Calculated properties

Q: What does HSEsol give for BeTlCl3 (space group C2/m)?
A: The computed smallest direct gap is 5.265 eV.

Q: What does MS1 give for PdPt5Cu4 (space group P2/m) (remark: doubtful: it includes the strain energy of another functional's geometry)?
A: The energy of mixing from Pt3Cu2 and Pd3Cu2 in the R-3m structure is -20.97 meV/atom.

Task: estimate the hybrid DFT (HSE06) result for a Ge substitutional on Si (next to 4 Mo, 1 Si and 4 Ti) in Ti2Mo3Si4 (space group P21/c) (on 1 of 16 sublattice sites).
Answer: substitution energy 0.6 eV

Task: estimate the hybrid DFT (HSE06) result for a (110) film of Pd4AuCu (about 12 Å thick, with Cd for the outermost Au).
Answer: computed band gap 0.0 eV

Task: estimate the MS1 result for Li substituting for In in rock-salt InSe (space group Fm-3m) (1 in 16).
Answer: density of states within about 0.4 eV of the Fermi level 0.383 states/eV per atom

Task: estimate the HISS result for Nb2Ni7 (space group C2/m) (remark: doubtful: this method may have relaxed the cell to another structure than the given one).
Answer: density of states within about 0.4 eV of the Fermi level 0.445 states/eV per atom

Q: What does DFT (r2SCAN) give for neutral Ti on the In site in MgTiPdIn (space group P4mm) (32 atoms per supercell)?
A: The mean outward shift of the defect site's first shell of neighbours is -0.052 Å and the largest shift of a host atom is 0.124 Å.

Task: estimate the DFT (PBEsol) result for the Pd2Au2Cu(110) surface (space group C2/m) (14.1 Å slab).
Answer: density of states within about 0.2 eV of the Fermi level 0.545 states/eV per atom